Simulation summary

- amorphous InGaZnO4, Zn atom (bonded to 4 O; 3.55 Å from the defect) at interstitial H (charge +1; as a hydroxyl; nearest metals Zn at 2.4 Å, Zn at 2.5 Å, Zn at 2.6 Å, In at 2.7 Å and Zn at 2.9 Å): r2SCAN (remark: such values missed their lab check; a learned potential made the glass; includes a lasting rearrangement of the glass) quadrupole coupling C_Q of ⁶⁷Zn -10.7 MHz, field-gradient asymmetry η 0.86
- amorphous phase of In-Ga-Zn-O with 1:1:2 cation stoichiometry, Zn atom (bonded to 4 O; 3.39 Å from the defect) at interstitial H (charge -1; as H on metal; nearest metals Zn at 1.7 Å, In at 2.1 Å, Zn at 2.3 Å, Ga at 2.6 Å and In at 3.2 Å): r2SCAN (remark: such values missed their lab check; a learned potential made the glass; usually not the lowest form at this charge) quadrupole coupling C_Q of ⁶⁷Zn -7.8 MHz, field-gradient asymmetry η 0.63
- a-In-Zn-O (cation ratio In:Zn = 1:3), Zn atom (bonded to 4 O at 1.93 to 2.04 Å), undefected host, quenched structure no. 1: LAK on r²SCAN geometries (remark: such values missed their lab check; a learned potential made the glass) quadrupole coupling C_Q of ⁶⁷Zn 23.5 MHz
- a-Ga-Zn-O (cation ratio Ga:Zn = 1:5), Zn atom (neighbours O at 1.87, 1.94, 2.00 and 2.07 Å; nearest metal Zn at 3.02 Å; 2.45 Å from the defect) at interstitial H (charge +1; as a hydroxyl; nearest metals Zn at 2.3 Å, Zn at 2.4 Å, Zn at 2.5 Å, Zn at 2.7 Å and Zn at 3.0 Å): r2SCAN (remark: such values missed their lab check; a learned potential made the glass) quadrupole coupling C_Q of ⁶⁷Zn -21.4 MHz, field-gradient asymmetry η 0.82
- amorphous Ga-Zn oxide (Ga:Zn = 1:2), Zn atom (bonded to 4 O at 1.89 to 2.45 Å), defect-free, quenched sample 1: HSE06 on r²SCAN geometries (remark: such values missed their lab check; a learned potential made the glass) quadrupole coupling C_Q of ⁶⁷Zn 37.9 MHz
- amorphous phase of In-Ga-Zn-O with 2:1:2 cation stoichiometry, Zn atom (bonded to 4 O; 3.79 Å from the defect) at an O vacancy holding one H (charge -1; as H on metal; the missing O was bonded to 1 In, 1 Ga and 1 Zn; nearest metals Ga at 1.9 Å, Zn at 1.9 Å, In at 2.2 Å, In at 3.5 Å and Ga at 3.5 Å): LAK on r²SCAN geometries (remark: such values missed their lab check; a learned potential made the glass; it may ionize in a larger cell; metals trap two of the electrons, and in HSE06 such forms are almost never as stable as charge +1; the sign means little, as η is near 1) quadrupole coupling C_Q of ⁶⁷Zn 14.3 MHz
- amorphous phase of In-Ga-Zn-O with 1:1:4 cation stoichiometry, Zn atom (bonded to 3 O and 1 H; to 4 O without the defect; 1.67 Å from the defect) at an O vacancy holding one H (charge -1; as H on metal; the missing O was bonded to 1 Ga and 2 Zn; nearest metals Zn at 1.6 Å, Zn at 1.7 Å, Zn at 2.1 Å, Zn at 2.2 Å and Zn at 3.3 Å): r2SCAN (remark: such values missed their lab check; a learned potential made the glass; it may ionize in a larger cell; metals trap two of the electrons, and in HSE06 such forms are almost never as stable as charge +1; includes a lasting rearrangement of the glass) quadrupole coupling C_Q of ⁶⁷Zn 42.0 MHz, field-gradient asymmetry η 0.28
- a-In-Zn-O (cation ratio In:Zn = 1:5), Zn atom (bonded to 4 O at 1.96 to 2.04 Å), undefected host, quenched structure no. 1: r²SCAN with semicore states (remark: such values missed their lab check; a learned potential made the glass) quadrupole coupling C_Q of ⁶⁷Zn 26.8 MHz
- amorphous In-Ga-Zn oxide (In:Ga:Zn = 1:3:2), Zn atom (bonded to 4 O; 2.73 Å from the defect) at interstitial H (charge -1; as a hydroxyl; nearest metals Ga at 2.4 Å, Zn at 2.5 Å, Zn at 2.5 Å, Zn at 2.7 Å and Ga at 2.7 Å): r2SCAN (remark: such values missed their lab check; a learned potential made the glass; metals trap two of the electrons, and in HSE06 such forms are almost never as stable as charge +1; includes a lasting rearrangement of the glass) quadrupole coupling C_Q of ⁶⁷Zn -33.3 MHz, field-gradient asymmetry η 0.32
- a-In-Zn-O (cation ratio In:Zn = 1:1), Zn atom (bonded to 4 O at 1.91 to 2.07 Å) (the higher in coupling of 2 such), undefected host, quenched structure no. 4: LAK on r²SCAN geometries (remark: such values missed their lab check; a learned potential made the glass) quadrupole coupling C_Q of ⁶⁷Zn 20.9 MHz
- a-Ga-Zn-O (cation ratio Ga:Zn = 1:1), Zn atom (bonded to 4 O; 3.39 Å from the defect) at an O vacancy holding one H (charge -1; as H on metal; the missing O was bonded to 3 Ga; nearest metals Ga at 1.8 Å, Ga at 1.9 Å, Ga at 2.3 Å, Zn at 3.1 Å and Zn at 3.2 Å): HSE06 on r²SCAN geometries (remark: such values missed their lab check; a learned potential made the glass; metals trap two of the electrons, and in HSE06 such forms are almost never as stable as charge +1) quadrupole coupling C_Q of ⁶⁷Zn 10.7 MHz
- amorphous phase of In-Ga-Zn-O with 1:3:6 cation stoichiometry, Zn atom (bonded to 4 O; 2.89 Å from the defect) at interstitial H (charge -1; as a hydroxyl; nearest metals Zn at 2.4 Å, Zn at 2.7 Å, In at 2.7 Å, In at 2.7 Å and In at 2.8 Å): HSE06 on r²SCAN geometries (remark: such values missed their lab check; a learned potential made the glass; metals trap two of the electrons, and in HSE06 such forms are almost never as stable as charge +1; includes a lasting rearrangement of the glass) quadrupole coupling C_Q of ⁶⁷Zn 33.9 MHz
- a-Ga-Zn-O (cation ratio Ga:Zn = 5:1), Zn atom (bonded to 4 O at 1.97 to 2.10 Å), undefected host, quenched structure no. 2: r²SCAN with semicore states (remark: such values missed their lab check; a learned potential made the glass) quadrupole coupling C_Q of ⁶⁷Zn 17.8 MHz
- amorphous phase of In-Ga-Zn-O with 5:1:3 cation stoichiometry, Zn atom (bonded to 4 O; 3.96 Å from the defect) at an O vacancy holding one H (charge -1; as H on metal; the missing O was bonded to 2 In, 1 Ga and 1 Zn; nearest metals In at 1.8 Å, In at 1.9 Å, In at 2.7 Å, In at 3.3 Å and Ga at 3.6 Å): r2SCAN (remark: such values missed their lab check; a learned potential made the glass; it may ionize in a larger cell; metals trap two of the electrons, and in HSE06 such forms are almost never as stable as charge +1) quadrupole coupling C_Q of ⁶⁷Zn 13.1 MHz, field-gradient asymmetry η 0.73
- amorphous In-Ga-Zn oxide (In:Ga:Zn = 2:1:1), Zn atom (bonded to 4 O; 3.96 Å from the defect) at interstitial H (charge +1; as a hydroxyl; nearest metals In at 2.6 Å, Ga at 2.6 Å, In at 2.6 Å, Ga at 2.6 Å and In at 2.9 Å): HSE06 on r²SCAN geometries (remark: such values missed their lab check; a learned potential made the glass; includes a lasting rearrangement of the glass) quadrupole coupling C_Q of ⁶⁷Zn 29.2 MHz